Calculations on the point defect Hᵢ[0] in Ba₅InAl₅ (P6̄m2, No. 187) (33-site supercell, all Δμ = 0 relative to the elemental phases) with DFT (PBEsol) yield a formation energy of -0.50 eV.
Calculations on NaCl-type RaO (1 1 0) (slab thickness = 22.1 Å) with DFT (PBEsol) yield an ionisation energy of 2.48 eV.
With PET-MAD-S 1.6 (machine-learned potential), we obtain for the point defect Ga_{Ge} in chalcopyrite ZnGeAs₂ (I4̄2d, No. 122) (1 out of 10) a substitutional energy of -0.52 eV.
Calculations on the (100) surface of Li2MgTiO4 (I-4m2) (6.0 Å film) with HSEsol yield an ionisation energy of 6.63 eV.
With hybrid DFT (HSE06), we obtain for NbW₄AlN₆ (P3m1, No. 156) a ΔEf of -0.26 eV per atom.
Calculations on Mo₂W₃Al (Cm, No. 8) with DFT (r2SCAN) yield a near-Fermi-level density of states (DOS, window half-width ≈ 0.4 eV) of 0.511 states/eV per atom, a Hill shear modulus of 125.3 GPa, a VRH-averaged elastic modulus E of 323.2 GPa, an E_mix (ref. Mo₅Al and W₅Al, both C2/m) of -14.32 meV atom⁻¹, a polycrystalline Poisson's ratio ν (Hill average) of 0.290 and a longitudinal wave velocity of the polycrystalline aggregate of 5.569 km/s.
Calculations on the point defect S_{Se} (site 1 of 2) in BaGa₂Se₄ (Cccm, No. 66) (1 out of 16) with PBEsol+D3 yield a calculated widest band gap in the vicinity of the Fermi level of 2.027 eV and a calculated energy of the lowest unoccupied state relative to the highest occupied state of 2.027 eV.
With MS-PBEl, we obtain for Mo2ReS5Te (Cm) a near-Fermi-level density of states (DOS, window half-width ≈ 0.2 eV) of 0.388 states/eV per atom.
Calculations on the point defect Au_{Ru} in RuNi₃Al₄ (Cmmm, No. 65) (1 out of 4) with AM05 yield a near-Fermi-level density of states (DOS, window half-width ≈ 0.4 eV) of 0.462 states/eV per atom.
Calculations on Cs₂Cu₂SSe (Amm2, No. 38) with vdW-DF3-opt1 (remark: doubtful: it includes the strain energy of another functional's geometry) yield a ΔEf of -0.79 eV per atom.
Calculations on the (001) surface of CrAl12 (Im-3) (3.7 Å film) with rVV10 (remark: doubtful: it includes the strain energy of another functional's geometry) yield a surface energy σ of 1.20 J/m^2.
With MACE-MPA-0 (machine-learned potential), we obtain for Zr₃Fe (1 0 0) (Cmcm, No. 63) (slab thickness = 4.9 Å) a surface energy σ of 1.79 J/m^2.
Measurements on undoped BP (zinc blende, F-43m) find a band gap of 2.0 eV. Calculations on copper at the boron position in zinc blende boron monophosphide (No. 216) (with 6.25% copper) with DSH yield a calculated widest band gap in the vicinity of the Fermi level of 1.054 eV and a calculated energy of the lowest unoccupied state relative to the highest occupied state of 0.000 eV.
With PET-OMat-S (machine-learned potential), we obtain for AgAu₂Sn (Cmc2₁, No. 36) (remark: doubtful: the cell and its end members may not have kept one structure) an E_mix (ref. Au₃Sn and Ag₃Sn, both Cmcm) of -10.48 meV atom⁻¹.
With rMS-RPBEl, we obtain for La3Pt2In3 (P-62m) a near-Fermi-level density of states (DOS, window half-width ≈ 0.4 eV) of 0.622 states/eV per atom.
With DFT (PBEsol), we obtain for the point defect V_{Sc}[0] in Sc₄Ru₃In (P4/mmm, No. 123) (32-atom host supercell) a near-Fermi-level density of states (DOS, window half-width ≈ 0.4 eV) of 0.585 states/eV per atom.